{"formula": "Fe5Ga", "sg": "Cmmm", "case": "(110) surface, ending in Fe over Fe, Fe, Fe and Fe", "xc": "DFT (r2SCAN)", "vacuum work function [eV]": 4.21}
{"formula": "A15 V3Co (110)", "case": "outermost layer a half-occupied layer of V, subsurface V and Co", "xc": "DFT (r2SCAN)", "vacuum work function [eV]": 4.10}
{"formula": "Ti3WB4", "sg": "Pm", "case": "(012) surface, ending in 2 B over TiW", "xc": "DFT (r2SCAN)", "vacuum work function [eV]": 4.43}
{"formula": "hexagonal Ba4Al3Ge5 (10-10)", "sg": "P-6m2", "case": "outermost layer a half-occupied layer of Ba, subsurface Al2Ge (out of Al2Ge2), 3 Ge (out of AlGe3) and 4 Ba", "xc": "DFT (r2SCAN)", "vacuum work function [eV]": 2.25}
{"formula": "tetragonal Pt5SnSi (100)", "sg": "P4/mmm", "case": "outermost layer Pt3Si, subsurface Pt2Sn", "xc": "DFT (r2SCAN)", "vacuum work function [eV]": 5.35}
{"formula": "Mg2PdGa2", "sg": "C2/m", "case": "(010) surface, ending in Mg2PdGa2 over Mg2PdGa2", "xc": "DFT (r2SCAN)", "vacuum work function [eV]": 4.19}
{"formula": "L21 Co2NbAl (110)", "case": "outermost layer Co2NbAl, subsurface Co2NbAl", "xc": "DFT (r2SCAN)", "vacuum work function [eV]": 4.45}
{"formula": "orthorhombic BaAl2Si2 (001)", "sg": "Pnma", "case": "outermost layer Ba, subsurface Si", "xc": "DFT (r2SCAN)", "vacuum work function [eV]": 2.92}
{"formula": "cubic ordered Sn0.125Ge0.875 (110)", "sg": "P-43m", "case": "outermost layer SnGe3, subsurface 4 Ge", "xc": "DFT (r2SCAN)", "vacuum work function [eV]": 4.61}
{"formula": "cubic Au2HfAl (111)", "sg": "Fm-3m", "case": "outermost layer Au, subsurface Hf", "xc": "DFT (r2SCAN)", "vacuum work function [eV]": 4.73}
{"formula": "hexagonal La3TiBi5 (0001)", "sg": "P63/mcm", "case": "outermost layer TiBi (out of TiBi2), subsurface La3Bi3", "xc": "r2SCAN+rVV10", "vacuum work function [eV]": 3.61}
{"formula": "hexagonal ScPtSn (11-22)", "sg": "P-62c", "case": "outermost layer Pt, subsurface ScPt", "xc": "DFT (r2SCAN)", "vacuum work function [eV]": 3.91}
{"formula": "hexagonal GdAuSn (10-12)", "sg": "P63mc", "case": "outermost layer a half-occupied layer of Au, subsurface Sn", "xc": "DFT (r2SCAN)", "vacuum work function [eV]": 3.56}
{"formula": "TaFeAs", "sg": "Pnma", "case": "(100) surface, ending in Fe over As", "xc": "DFT (r2SCAN)", "vacuum work function [eV]": 4.21}
{"formula": "orthorhombic Cu2CdSnTe2S2 (001)", "sg": "Fmm2", "case": "outermost layer a half-occupied layer of Cu, subsurface 2 Te", "xc": "r2SCAN+rVV10", "vacuum work function [eV]": 4.29}
{"formula": "tetragonal PdPtAgZn (001)", "sg": "P4mm", "case": "outermost layer Ag, subsurface Pd", "xc": "DFT (r2SCAN)", "vacuum work function [eV]": 4.19}
{"formula": "tetragonal YNiB4 (110)", "sg": "I4/mmm", "case": "outermost layer a half-occupied layer of B, subsurface B and Y", "xc": "DFT (r2SCAN)", "vacuum work function [eV]": 3.72}
{"formula": "C15 LuRh2 (111)", "sg": "Fd-3m", "case": "outermost layer 3 Rh, subsurface Lu", "xc": "DFT (r2SCAN)", "vacuum work function [eV]": 5.12}
{"formula": "tetragonal Y3Ir2 (110)", "sg": "I4/mcm", "case": "outermost layer Ir, subsurface Y (out of YIr2) and 2 Ir", "xc": "DFT (r2SCAN)", "vacuum work function [eV]": 2.84}
{"formula": "A15 Nb3Ge (110)", "sg": "Pm-3n", "case": "outermost layer a half-occupied layer of Ge, subsurface Nb", "xc": "DFT (r2SCAN)", "vacuum work function [eV]": 4.13}
{"formula": "Y6PdZn5", "sg": "Immm", "case": "(001) surface, ending in Y2Zn2 over Y2Zn2", "xc": "DFT (r2SCAN)", "vacuum work function [eV]": 3.59}
{"formula": "Ca2AuGa7", "sg": "P4mm", "case": "(001) surface, ending in half a plane of Ca over Ga, 2 Ga, Ga, Ca and Au", "xc": "DFT (r2SCAN)", "vacuum work function [eV]": 3.35}
{"formula": "MAX-phase Zr2InN (10-11)", "case": "outermost layer a half-occupied layer of N, subsurface In", "xc": "DFT (r2SCAN)", "vacuum work function [eV]": 3.81}
{"formula": "orthorhombic OsB2", "sg": "Pmmn", "case": "(010) surface, ending in B over B", "xc": "DFT (r2SCAN)", "vacuum work function [eV]": 4.62}
{"formula": "cubic La3Te4 (110)", "sg": "I-43d", "case": "outermost layer Te, subsurface La", "xc": "r2SCAN+rVV10", "vacuum work function [eV]": 3.46}
{"formula": "cubic double perovskite Sr2FeMoO6 (331)", "case": "outermost layer 2 O (out of SrO3), subsurface Fe, SrO (out of SrO3) and Mo", "xc": "DFT (r2SCAN)", "vacuum work function [eV]": 3.77}
{"formula": "MgPd5As", "sg": "P4/mmm", "case": "(001) surface, ending in half a plane of As over 2 Pd", "xc": "DFT (r2SCAN)", "vacuum work function [eV]": 5.06}
{"formula": "MnPd7P2", "sg": "I4/mmm", "case": "(103) surface, ending in Pd over Pd and Pd", "xc": "DFT (r2SCAN)", "vacuum work function [eV]": 4.50}
{"formula": "hcp Au (10-11)", "sg": "P63/mmc", "case": "outermost layer Au, subsurface Au", "xc": "DFT (r2SCAN)", "vacuum work function [eV]": 5.09, "expt.": "Au (phase not stated): work function = 5.1 eV (clean surface in vacuum)"}
{"formula": "Ta2AlC MAX phase (10-10)", "sg": "P63/mmc", "case": "outermost layer 2 C, subsurface Ta2Al", "xc": "DFT (r2SCAN)", "vacuum work function [eV]": 5.05}
{"formula": "tetragonal Zr2PdSb3 (101)", "sg": "P-4m2", "case": "outermost layer a half-occupied layer of Sb, subsurface Sb and Zr", "xc": "DFT (r2SCAN)", "vacuum work function [eV]": 4.65}
{"formula": "orthorhombic Th2NiB10 (010)", "sg": "Pbam", "case": "outermost layer B, subsurface Ni", "xc": "DFT (r2SCAN)", "vacuum work function [eV]": 5.28}